First-principles data

1. VGe2Sb (R3m), (11-20) surface, 3.6 Å film: PET-MAD-S 1.6 (machine-learned potential) surface energy σ 0.75 J m⁻²
2. L12 Pt3Zn(111) surface, 4.5 Å film: MACE-MPA-0 (machine-learned potential) surface energy σ 1.46 J m⁻²
3. Sn2GeSeTe2(010) surface (P2_1/m, no. 11), 6.5 Å film: PW91 (remark: doubtful: it includes the strain energy of another functional's geometry) surface energy σ 0.36 J m⁻²
4. antifluorite K2Se(111) surface, 17.2 Å film: DFT (LDA) surface energy σ 0.22 J m⁻²
5. Ga2AlSbAs2 (Imm2), (100) surface, 8.3 Å film: LAK (remark: doubtful: it includes the strain energy of another functional's geometry) surface energy σ 0.66 J m⁻²
6. CuBi (P63/mmc), (11-20) surface, 4.3 Å film: PET-OMAD-S (machine-learned potential) surface energy σ 0.60 J m⁻²
7. CoCu3(110) surface (Fm-3m, no. 225), 6.1 Å film: PET-OMat-S (machine-learned potential) surface energy σ 1.65 J m⁻²
8. Ti2CN(10-10) surface (P-3m1, no. 164), 10.4 Å film: DFT (r2SCAN) (remark: doubtful: it includes the strain energy of another functional's geometry) surface energy σ 2.59 J m⁻²
9. cotunnite-type CaH2(100) surface (Pnma, no. 62), 5.9 Å film: PET-OMat-S+D3(BJ) (machine-learned potential) surface energy σ 0.78 J m⁻²
10. fluorite-type SrCl2 (Fm-3m), (110) surface, 12.2 Å film: DFT-PBE (remark: doubtful: it includes the strain energy of another functional's geometry) surface energy σ 0.26 J m⁻²
11. alpha-quartz SiO2 (P3221), (0001) surface, 7.3 Å film: MACE-MPA-0 (machine-learned potential) surface energy σ 2.20 J m⁻² [expt.: SiO2 (quartz, P3121): mean surface energy 0.78 J/m² (powder)]
12. marcasite-type RuSb2(010) surface (Pnnm, no. 58), 10.0 Å film: DFT (LDA) (remark: doubtful: it includes the strain energy of another functional's geometry) surface energy σ 1.51 J m⁻²